Calculated properties

[r²SCAN] Zn3Ge7P6 [P-4m2]: density = 4.48 g/cm³, energy above competing phases = 37 meV/atom, cohesive energy = 3.42 eV/atom
[r²SCAN] rhombohedral Tl2Hf4N3 [R-3m]: density = 13.68 g/cm³, energy above competing phases = 80 meV/atom, cohesive energy = 6.13 eV/atom, states at Fermi level = 0.27 per eV per atom
[r²SCAN] Sr4LaThW4N12 [Cmmm]: density = 8.37 g/cm³, energy above competing phases = -16 meV/atom, cohesive energy = 6.06 eV/atom, states at Fermi level = 0.22 per eV per atom
[r²SCAN+rVV10] orthorhombic Zn4Se3Cl2 [Pmn21]: density = 4.52 g/cm³, energy above competing phases = 75 meV/atom, cohesive energy = 2.89 eV/atom
[r²SCAN] trigonal LaSn4Te2 [P-3m1]: density = 5.33 g/cm³, energy above competing phases = 82 meV/atom, cohesive energy = 3.70 eV/atom, states at Fermi level = 0.02 per eV per atom
[r²SCAN] hexagonal FeBe2 [P63/mmc]: density = 4.73 g/cm³, energy above competing phases = -87 meV/atom, cohesive energy = 4.32 eV/atom, states at Fermi level = 0.28 per eV per atom
[r²SCAN+rVV10] tetragonal KCu2SbSe4 [I-42m]: density = 4.87 g/cm³, energy above competing phases = 116 meV/atom, cohesive energy = 3.23 eV/atom
[r²SCAN] orthorhombic Pd2PtB [C2221]: density = 12.96 g/cm³, energy above competing phases = 5 meV/atom, cohesive energy = 5.28 eV/atom, states at Fermi level = 0.33 per eV per atom
[r²SCAN+rVV10] triclinic PbWTe3 [P-1]: density = 8.71 g/cm³, cohesive energy = 4.03 eV/atom, states at Fermi level = 0.111 per eV per atom
[r²SCAN] triclinic Li4Cu2SbAsS8 [P1]: density = 3.10 g/cm³, energy above competing phases = 13 meV/atom, cohesive energy = 3.44 eV/atom
[r²SCAN] orthorhombic MgSi2B12 [Pbam]: density = 2.47 g/cm³, energy above competing phases = 25 meV/atom, cohesive energy = 5.80 eV/atom
[r²SCAN] monoclinic InAlSe3 [Cc]: density = 4.59 g/cm³, energy above competing phases = 16 meV/atom, cohesive energy = 3.56 eV/atom